Calculated properties

compound; symmetry; system; functional; remark; total net spin on oxygen atoms [electrons]; total net spin on zirconium atoms [electrons]
monoclinic ZrO2; P21/c; interstitial O, charge -1, spin 1/2, about C1 symmetry; r2SCAN on HSE06 geometries; this charge is never the stable one; 1.04; -0.04